## Na2Mg2NiH6 (Pnma), (100) surface, ending in 2 H over Na, from the bulk band edges
HSE06 results
electron affinity χ: 1.3 eV